formula; theory; remark; reaction energy (each species adsorbed separately) [eV]
dissociation of adsorbed CH3CHCH into adsorbed CH2CHCH and H on Ir(100); r2SCAN+rVV10//rev-vdW-DF2; not checked against measurements; -0.77